Na2Pb5Sn [P4/mmm] by r2SCAN+rVV10 → volumetric mass density 8.84 g/cm3, ΔE vs. competing phases 12 meV atom⁻¹, crystal binding energy relative to isolated atoms 2.79 eV per atom, electronic density of states at the Fermi level N(E_F) 0.60 per eV per atom
FeH₂Pd₂ [I4/mmm, tetragonal] by r²SCAN → cell volume per atom 10 Å^3/atom
CdHgMg [Amm2, orthorhombic] by r²SCAN → net spin moment 0.0 Bohr magnetons per atom
CuI₃ [Cm, monoclinic] by r2SCAN+rVV10 → volumetric mass density 5.48 g/cm3, crystal binding energy relative to isolated atoms 2.18 eV per atom
cadmium metagermanate (CdGeO₃) [R3̄c, rhombohedral] by r²SCAN → net spin moment 0.0 Bohr magnetons per atom
Li₂MgSb [Fm3̄m, cubic] by r²SCAN → cell volume per atom 19 Å^3/atom
In2TeSe2 [Cc], start: r²SCAN by G0W0 from r2SCAN → minimum direct G0W0 band gap (r2SCAN starting point) 1.85 eV, G₀W₀/r²SCAN gap difference E_g(direct) − E_g(fundamental) 0.00 eV
MgGeTe2 [R-3m] by r2SCAN+rVV10 → cell volume per atom 26 Å^3/atom
SbTe3 [R-3m], element: Te by r²SCAN → average Te 3d5/2 screening shift 0.19 eV
zircon-type cerium(IV) silicate by r²SCAN → net spin moment 0.0 Bohr magnetons per atom
BiBr₆Y [P312, trigonal], temperature: 300, bands: hse06, carriers: holes, doping: 19 by r2SCAN's bands fitted to HSE06's (with spin-orbit coupling) → input bandgap (HSE06+SOC) 3.18 eV
AsHgO₃ [P3̄1m, trigonal] by r2SCAN+rVV10 → volumetric mass density 6.91 g/cm3, ΔE vs. competing phases -8 meV atom⁻¹, crystal binding energy relative to isolated atoms 3.56 eV per atom